DFT results

polar orthorhombic (Pca21) Hf0.5Zr0.5O2 with Mg on 6.25% of the cation sites and compensating vacancies on 3.12% of the O sites, (111) film at 0% biaxial strain, one quasi-random Hf15Zr15Mg2O62 cell, lowest unconstrained path found for polarization reversal in 32 formula units / r2SCAN (remark: not checked against measurements) / barrier height for polarization switching 26.6 meV per formula unit
lithium- and titanium-codoped wurtzite AlN, with 8.33% and 16.7% of cation sites occupied, respectively, stress-free, one quasi-random Al36Ti8Li4N48 cell, uniform polarization reversal through the layered hexagonal structure / r2SCAN+rVV10 (remark: not checked against measurements) / barrier height for polarization switching 90.1 meV per formula unit / energy of the polarization-reversed state with respect to the starting state, for a fixed dopant arrangement -2.2 meV per formula unit / P_sp (half the switching charge along c) 128.6 μC cm⁻²
Hf₀.₇₅Zr₀.₂₅O₂:Ca (Pca2₁, 6.25% cation-site substitution, 3.12% of O sites vacant for charge balance), stress-free, one quasi-random Hf23Zr7Ca2O62 cell, uniform polarization reversal with the polar and spacer layers swapping roles / HSE06 on r2SCAN+rVV10 geometries (remark: not checked against measurements) / barrier height for polarization switching 59.4 meV per formula unit
polar orthorhombic ZrO₂ with Ce substituting for 12.5% of the cations, (111) film at +2% biaxial strain, one quasi-random Zr28Ce4O64 cell, uniform polarization reversal through the tetragonal structure / r2SCAN+rVV10 (remark: not checked against measurements; probably an upper bound) / barrier height for polarization switching 14.9 meV per formula unit
w-AlN with 6.25% Hf and 2.08% compensating vacancies on the cation sublattice, (0001) film at -3% biaxial strain, one quasi-random Al44Hf3N48 cell, uniform polarization reversal through the layered hexagonal structure / r2SCAN+rVV10 (remark: not checked against measurements) / barrier height for polarization switching 580.8 meV per formula unit / energy of the polarization-reversed state with respect to the starting state, for a fixed dopant arrangement 3.6 meV per formula unit / P_sp (half the switching charge along c) 143.1 μC cm⁻²
HfO₂:Sr (Pca2₁, 3.12% cation-site substitution, 1.56% of O sites vacant for charge balance), (001) film at +2% biaxial strain, one quasi-random Hf31SrO63 cell, lowest unconstrained path found for polarization reversal in 32 formula units / r2SCAN+rVV10 (remark: not checked against measurements; the path passes a structure below both polar states; its saddle is one of uniform reversal) / barrier height for polarization switching 19.7 meV per formula unit
polar orthorhombic (Pca21) HfO2 with N on 3.12% of the anion sites and compensating vacancies on 1.56% of the O sites, (001) film at -2% biaxial strain, Hf32O61N2 cell, uniform polarization reversal through the tetragonal structure / PBEsol (remark: not checked against measurements) / barrier height for polarization switching 66.8 meV per formula unit / energy of the polarization-reversed state with respect to the starting state, for a fixed dopant arrangement 15.6 meV per formula unit / P_sp (half the switching charge along c) 56.1 μC cm⁻²
Hf₀.₅Zr₀.₅O₂:Ba (Pca2₁, 3.12% cation-site substitution, 1.56% of O sites vacant for charge balance), (111) film at -1% biaxial strain, one quasi-random Zr16Hf15BaO63 cell, uniform polarization reversal with oxygen crossing the cation planes, through Pbcm / r2SCAN+rVV10 (remark: not checked against measurements) / barrier height for polarization switching 136.3 meV per formula unit / energy of the polarization-reversed state with respect to the starting state, for a fixed dopant arrangement -1.7 meV per formula unit / P_sp (half the switching charge along c) 62.7 μC cm⁻² / OOP spontaneous polarization 36.9 μC cm⁻²
polar orthorhombic (Pca21) HfO2 with Ca on 6.25% of the cation sites and Ta on 12.5% of the cation sites, stress-free, one quasi-random Hf26Ta4Ca2O64 cell, uniform polarization reversal with oxygen crossing the cation planes, through Pbcm / HSE06 on r2SCAN+rVV10 geometries (remark: not checked against measurements) / barrier height for polarization switching 184.9 meV per formula unit
Hf₀.₅Zr₀.₅O₂:Sr (Pca2₁, 3.12% cation-site substitution, 1.56% of O sites vacant for charge balance), (111) film at +2% biaxial strain, one quasi-random Zr16Hf15SrO63 cell, uniform polarization reversal with the polar and spacer layers swapping roles / HSE06 on r2SCAN+rVV10 geometries (remark: not checked against measurements; may be too low, as this method's own top may lie elsewhere; another path to the same state is lower) / barrier height for polarization switching 37.1 meV per formula unit
oxygen-doped wurtzite AlN (6.25% of the anion sites) with 2.08% compensating cation vacancies, (0001) film at -2% biaxial strain, Al47N45O3 cell, uniform polarization reversal through the layered hexagonal structure / r2SCAN (remark: not checked against measurements) / barrier height for polarization switching 568.3 meV per formula unit / energy of the polarization-reversed state with respect to the starting state, for a fixed dopant arrangement 0.0 meV per formula unit
polar orthorhombic (Pca21) Hf0.5Zr0.5O2 with Ca on 3.12% of the cation sites and Ta on 6.25% of the cation sites, stress-free, one quasi-random Zr15Hf14Ta2CaO64 cell, uniform polarization reversal through the tetragonal structure / r2SCAN (remark: not checked against measurements) / barrier height for polarization switching 54.0 meV per formula unit / energy of the polarization-reversed state with respect to the starting state, for a fixed dopant arrangement -4.1 meV per formula unit / P_sp (half the switching charge along c) 52.0 μC cm⁻²
Hf₀.₅Zr₀.₅O₂ (polar orthorhombic, No. 29) doped with Y on 12.5% of cation sites and F on 6.25% of anion sites, stress-free, one quasi-random Hf14Zr14Y4O60F4 cell, lowest unconstrained path found for polarization reversal in 32 formula units / PBEsol (remark: not checked against measurements) / barrier height for polarization switching 38.0 meV per formula unit
lithium- and titanium-codoped wurtzite GaN, with 12.5% and 25% of cation sites occupied, respectively, stress-free, one quasi-random Ga30Ti12Li6N48 cell, uniform polarization reversal through the layered hexagonal structure / PBEsol (remark: not checked against measurements) / barrier height for polarization switching 154.9 meV per formula unit / energy of the polarization-reversed state with respect to the starting state, for a fixed dopant arrangement -4.4 meV per formula unit / P_sp (half the switching charge along c) 122.0 μC cm⁻²
wurtzite Zn0.67Mg0.33O with La on 4.17% of the cation sites and compensating vacancies on 2.08% of the cation sites, stress-free, one quasi-random Zn29Mg16La2O48 cell, uniform polarization reversal through the layered hexagonal structure / PBEsol (remark: not checked against measurements) / barrier height for polarization switching 46.0 meV per formula unit / energy of the polarization-reversed state with respect to the starting state, for a fixed dopant arrangement 0.8 meV per formula unit / P_sp (half the switching charge along c) 73.7 μC cm⁻²
substoichiometric polar Pca2_1 ZrO₂ with uncompensated oxygen vacancies occupying 1.56% of the O sublattice, (111) film at 0% biaxial strain, Zr32O63 cell, uniform polarization reversal through the tetragonal structure / HSE06 on r2SCAN+rVV10 geometries (remark: not checked against measurements) / barrier height for polarization switching 39.3 meV per formula unit